[HSE06+D3] orthorhombic cesium copper selenide (CsCuSe) (space group Cmcm, orthorhombic): magnetization M = 0.0 μB per atom
[hybrid DFT (HSE06)] Th2AsON (space group P3m1): theoretical band-gap energy = 1.5 eV